amorphous In-Ga-Zn oxide (In:Ga:Zn = 4:2:3), In atom (bonded to 5 O; 3.66 Å from the defect) at interstitial H (charge +1; as a hydroxyl; nearest metals Ga at 2.4 Å, In at 2.7 Å, Ga at 2.8 Å, In at 2.8 Å and In at 2.8 Å)
functional: HSE06 on r2SCAN geometries
remark: such values missed their lab check, which had only other elements; a learned potential made the glass
C_Q(¹¹⁵In): 108 MHz

amorphous SiO2 surface with an OH density of 4.1 nm⁻², reaction [C6H4N3]* + Ru(EtCp)2 → EtCp* + [C6H4N3]Ru(EtCp) (Ru(EtCp)2 = bis(ethylcyclopentadienyl)ruthenium) at a full inhibitor layer of benzotriazole (bound by benzotriazole + OH* → C6H4N3* + H2O; 2.1 per nm²), less one molecule per cell,, supercell area of 1.45 nm²
functional: r2SCAN+rVV10
remark: not checked against measurements; one patch of a glass that a learned potential made; the reference layer relaxed to a lower form; the separated products may be too high; the slab has a lower form
reaction energy between isolated reactants and isolated products: 2.76 eV

substitutional N on the O site in the TaN(001)/m-HfO2(001)/TaN(001) metal–insulator–metal stack, distance to the outermost electrode plane 2.1 Å, interface 1, neighbours: 2 Hf, 1 Ta, sheet density 7.5×10¹³ cm⁻²
functional: LAK
remark: one site in one model; includes a wider rearrangement of the stack; only its sign was checked against measurements
change in n-type Schottky barrier height, ΔSBH_n (positive with rising EWF): -0.29 eV

amorphous InGaZnO4 of low density (5.24 g/cm³), In atom (bonded to 5 O; 3.94 Å from the defect) at interstitial H (charge +1; as a hydroxyl; nearest metals Ga at 2.4 Å, Zn at 2.4 Å, In at 3.1 Å, Ga at 3.3 Å and Ga at 3.3 Å)
functional: r²SCAN
remark: not checked against measurements; a learned potential made the glass; without the cell's charged background, about 0.2 eV higher per unit of positive charge; with the core hole its sign may differ
In 1s binding energy shift in the initial-state approximation, relative to the In mean in the pristine film: 0.09 eV
initial-state In 1s core-level shift (CLS) from the same atom's binding energy in the pristine structure: 0.30 eV

the aqueous conversion of [MoOF3(H2O)2] (distorted octahedral, doublet) to [MoOF3(H2O)] (square pyramidal, doublet), balanced by liquid water
functional: PBE0-D3(BJ)/SMD//B3LYP-D4 with no outer waters
remark: not checked against measurements
standard free energy change ΔG° at 25 °C: 6.1 kJ mol⁻¹

HfZrO4 [Pc], Zn on Hf's site, an ordered alloy, in its lowest form at each charge
functional: DD-r2SCAN
remark: a doubtful state; not checked against measurements
lowest eigenvalue of the elastic dipole tensor in charge state 0 (positive for lattice expansion): -1.0 eV
second-largest principal component of the elastic dipole tensor for charge state 0 (positive if the defect expands the lattice): 6.3 eV
P1 in the 0 charge state (elastic dipole principal values ordered P1 ≥ P2 ≥ P3, positive for dilatation of the crystal): 11.8 eV

gaseous ZnH(vinyl), name: hydrido(vinyl)zinc
functional: binary-encounter-Bethe (BEB) theory on Hartree-Fock orbitals with an ωB97M-V threshold
remark: not checked against measurements
total electron-impact ionization cross section at the peak: 8.06 Å²
electron energy at which the ionization cross section peaks: 75 eV

amorphous layers of HfO2 and SiO2 between TiN(001) contacts with 1.7 × 10¹⁴ cm⁻² of additional oxygen, Ti atom (bonded to 1 O at 1.70 Å and 5 N at 2.13 to 2.47 Å; bonded to the added O; 0.3 Å outside the electrode's outer plane against the amorphous SiO2) at interstitial O (2.0 Å into the amorphous SiO2 from the electrode's outer plane) in a stack
functional: LAK ΔSCF on r2SCAN geometries
remark: atoms' shifts narrowly missed their lab check; one small model of the interface
ΔEB(Ti 2p) relative to the same atom in the defect-free system: 0.61 eV

AlN (aluminium nitride), migration of the Co interstitial, path: the lowest for long-range travel within one plane, charge +1
functional: r²SCAN
remark: the supercell may bias an open shell's anisotropy; not checked against measurements
slope of migration energy vs. tensile biaxial strain in the (001) plane: 7 meV/%
min. dE_m/dε over orientations (uniaxial stress ∥ [100], tensile ε > 0): -10 meV/%
(∂Em/∂ε)_max over orientations, uniaxial stress along [100], tension positive: 26 meV/%

monoclinic HfO2 [P21/c], Zr on Hf's site
functional: r²SCAN
remark: this charge state isn't settled
Bader charge of the Zr atom in charge state +2: 2.67 e

gaseous GeFI2, name: fluorodiiodogermyl radical
functional: ωB97M-V//ωB97X-D3(BJ)
I 5p contribution to the hole orbital after ionisation without geometry relaxation: 48 %
Ge 4p contribution to the hole orbital after ionisation without geometry relaxation: 23 %
Ge 4s contribution to the hole orbital after ionisation without geometry relaxation: 20 %
F 2p contribution to the hole orbital after ionisation without geometry relaxation: 6 %
r.m.s. radius of the orbital that loses an electron on vertical ionisation: 2.3 Å

the 180° domain wall on (31-40) in wurtzite InN, an IDB* with a kink every 3½ cells, whose step moves those kinks, at +4% biaxial strain across the polar axis
functional: r2SCAN+rVV10
remark: this method missed its lab check; one structure has almost no gap
excess length normal to the domain wall: 6 pm

amorphous TiO2 surface with an OH density of 4.1 nm⁻², reaction [C2H3O2]* + Ru(tmm)(CO)3 → [C2H3O2]Ru(tmm)(CO)2* + CO (Ru(tmm)(CO)3 = tricarbonyl(trimethylenemethane)ruthenium) at a full inhibitor layer of acetic acid (bound by AcOH + OH* → C2H3O2* + H2O; 4.1 per nm²), 1.46 nm² periodic slab, gas held at 10 Pa
functional: transition-state theory on HSE06-D3(BJ)//r2SCAN+rVV10
remark: not checked against measurements; an unconfirmed saddle; one patch of a glass that a learned potential made; with estimated vibrations
base-10 logarithm of the per-site net rate in s⁻¹ at 150 °C, assuming no competing reactions: -14.5
base-10 logarithm of the per-site net rate in s⁻¹ at 250 °C, assuming no competing reactions: -11.9
base-10 logarithm of the per-site net rate in s⁻¹ at 350 °C, assuming no competing reactions: -10.1

reaction NiCp2* → Ni(cyclo[CCHCHCHCH])(Cp)* + H* on Ni/Si-terminated NiSi(111) precovered with 1.9 (Cp) per nm², A = 1.54 nm²
functional: RPBE//rev-vdW-DF2
remark: any barrier to entering the layer is left out
transition-state energy referenced to the vapor-phase reactant: 1.09 eV

S incorporated on an interfacial Sc lattice site in a commensurate Al3Sc(111)/Ti(0001) heterostructure, 0.87 nm² of interface per solute atom, supercell with 1:4 surface cells, rotation angle 0°, in-plane strains in Ti of -1.6% and -1.6%
functional: r²SCAN
remark: not checked against measurements; an idealized interface, with no sites tried inside the Ti; the conductor would break within itself first
free-surface segregation energy from a substitutional site in bulk Al3Sc (negative if bound) (solute on the Ti fracture surface): -3.62 eV

bixbyite In2O3 [Ia-3], vacancy of In, charge 0, spin 1/2, on the In site with 6 O at a mean 2.19 Å, about C2 symmetry, nucleus: In with 6 O at 2.10 to 2.31 Å, 4.47 Å from the atom with the most spin, mean of 2 alike
functional: HSE
e²Qq/h of ¹¹⁵In: 183 MHz
EFG asymmetry parameter η: 0.61
spin density integrated over the atom's Voronoi cell: 0.000 electrons

gas-phase reaction Ir(allyl)(cod) → Ir(cod) + allyl, cod: 1,5-cyclooctadiene
functional: ωB97M-V//PBE0-D3(BJ)
remark: not checked against measurements
bond strength as the dissociation enthalpy at T = 298 K: 381.1 kJ mol⁻¹
Gibbs free energy of reaction at 298 K and 1 bar: 323 kJ mol⁻¹
Gibbs free energy of reaction at 500 K and 1 bar: 282 kJ mol⁻¹
Gibbs free energy of reaction at 700 K and 1 bar: 241 kJ mol⁻¹

Ta2N (tantalum heminitride) [#162], Si in an interstitial position
functional: PBEsol on r2SCAN geometries
remark: not checked against measurements; it pushes an atom of N off its site
impurity formation energy of Si with μ_Si = E_bulk(Si): 4.24 eV

the gas-phase protolysis WCl6 + (CH3)2NNH2 → W(CH3N(CH3)NH)Cl5 + HCl
functional: transition-state theory with Eckart tunneling on PBE0-D3(BJ)//ωB97X-D3(BJ)
remark: the same calculation in ωB97M-V missed its lab check on rates
log10 of the high-pressure-limit rate constant (cm³ molecule⁻¹ s⁻¹) at 100 °C: -25.0
log10 of the high-pressure-limit rate constant (cm³ molecule⁻¹ s⁻¹) at 200 °C: -23.0
log10 of the high-pressure-limit rate constant (cm³ molecule⁻¹ s⁻¹) at 300 °C: -21.7
log10 of the high-pressure-limit rate constant (cm³ molecule⁻¹ s⁻¹) at 400 °C: -20.7

an O vacancy with added S near the interface of amorphous Al2O3 on bixbyite In2O3(001), 0.0 Å into the bixbyite In2O3 from interface 1
functional: r²SCAN
remark: one site in one model; not checked against measurements
passivation reaction energy (negative if exothermic) exchanging atoms with orthorhombic S8 (Fermi level at mid-gap of bixbyite In2O3): -0.90 eV
passivation reaction energy (negative if exothermic) from H2S, releasing H2 (Fermi level at mid-gap of bixbyite In2O3): -0.62 eV

C diffusion into the Ir(100) surface, C areal density 1.7 nm⁻², initial state: most stable surface site, final state: most stable subsurface site no deeper than 2.15 Å
functional: rev-vdW-DF2 + harmonic transition-state theory
remark: the real surface reconstructs, unlike this one
common logarithm of the first-order rate constant (s⁻¹) at 200 °C: -15.1
common logarithm of the first-order rate constant (s⁻¹) at 300 °C: -10.2
common logarithm of the first-order rate constant (s⁻¹) at 400 °C: -6.8

Pca2₁ Hf0.5Zr0.5O2 with 12.5% La on cation sites and 6.25% F on anion sites, relaxed lattice parameters and positions (zero stress), one Hf14Zr14La4O60F4 SQS, no configurational averaging
functional: r2SCAN+rVV10
remark: not checked against measurements
lattice parameter a: 5.327 Å
b: 5.122 Å
c-axis lattice constant: 5.170 Å

symmetric Σ9 (221)[1-10] tilt boundary with S-for-Ni substitution in NiAl (CsCl prototype), GB solute coverage = 4.06 atoms nm⁻²
functional: PBEsol + Landauer transport
remark: the same calculation in r2SCAN missed its lab check on pure metals' clean boundaries; a lower structure may exist; the solute changed the boundary's structure; may not be converged
additional specific resistance due to the solute: 0.37 fΩ m²
areal resistance: 1.43 fΩ m²
⟨R⟩, average electron reflection probability: 60.4 %
areal Landauer conductance: 0.4216 ×10¹⁵ S/m²

beta-gallia [#12], complex of a substitutional C impurity at the O site and a vacant O site, q = -2, at one 4-coordinate O site and one 3-coordinate O site, point group C1
functional: HSE06 at r2SCAN's lattice
⟨d(C–Ga)⟩ over 2 Ga neighbors of the defect C: 1.903 Å

the reaction AlHI* → AlI* + H* on Al-terminated γ-TiAl(110)
functional: optB88-vdW//rev-vdW-DF2
remark: this method puts whole depositions too far uphill
ΔE_rxn (species adsorbed separately): -0.47 eV

non-crystalline In–Ga–Zn oxide with [In]:[Ga]:[Zn] = 2:2:1, O atom (bonded to 3 In and 1 Zn; 3.22 Å from the defect) at interstitial H (charge +1; as a hydroxyl; nearest metals Zn at 2.5 Å, Zn at 2.6 Å, Ga at 2.7 Å, In at 2.7 Å and In at 2.9 Å)
functional: HSE06 on r2SCAN geometries
remark: such values missed their lab check; a learned potential made the glass
electric quadrupole coupling constant C_Q of the O-17 nucleus: 2.84 MHz

the gas-phase dissociative electron attachment e⁻ + RhCl2 → RhCl⁻ + Cl
functional: B2GP-PLYP-D3(BJ)//ωB97X-D3(BJ)
remark: not checked against measurements
thermochemical threshold at 0 K: 1.58 eV

single Hf atom on free-standing monolayer 1H-WS2 with a single W vacancy, where the atom settles on the sheet
functional: r2SCAN+rVV10
remark: this method missed its lab check
atom-to-midplane distance of the sheet: 0.00 Å

reaction in water with reactants Si(CH3)(OSiH3)3 and H3PO4 and products Si(CH3)(OSiH3)2(OP(O)(OH)2) and SiH3(OH), solutes in molecular (undissociated) form, 1 M in pure water, implicit solvation only
functional: r2SCAN-D4/SMD//B3LYP-D4
remark: checked against only a few measurements
ΔG at 25 °C: 9.4 kJ mol⁻¹

a-Ir80Al20, melted and then quenched
functional: GGA-PBEsol
remark: a learned potential made the glass
smallest distance between two aluminum atoms: 2.62 Å
min. Al-to-Ir NN distance: 2.38 Å
smallest distance between two iridium atoms: 2.45 Å

surface step CH3C(O)2CHC(CH2)O* + O* → CH3C(O)2CHC(CH)O* + OH* on the (110) face of molybdenum
functional: harmonic transition-state theory on r2SCAN+rVV10//rev-vdW-DF2
remark: the same calculation in rev-vdW-DF2 missed its lab check on barriers
log10 of the site-normalized forward rate constant in s⁻¹ at unit coverages, 200 °C: -2.8
log10 of the site-normalized forward rate constant in s⁻¹ at unit coverages, 300 °C: 0.0
log10 of the site-normalized forward rate constant in s⁻¹ at unit coverages, 400 °C: 1.9
base-10 logarithm of the per-site reverse rate constant in s⁻¹ at 300 °C and unit coverages: 7.8

Si (elemental silicon), N in an interstitial position, net charge +1 per defect, number density 1 x 10^20/cm^3, scattering by free charge carriers excluded
functional: HSE06 (partly with r2SCAN force constants) + T-matrix and Boltzmann transport
remark: the same calculation in r2SCAN missed its lab check on dopants that give free carriers; from a small supercell, whose images affect the defect strongly
κph at 300 K for a 20 nm phonon-boundary scattering length: 13.6 W/m-K
κph at 300 K for a 100 nm phonon-boundary scattering length: 25.8 W/m-K
κph at 300 K for a 1000 nm phonon-boundary scattering length: 39.1 W/m-K